Ir-Co-Al compound Ir₂CoAl₄ (space group R3̄m, rhombohedral) | DFT-r2SCAN | V/N: 14.3 Å^3/atom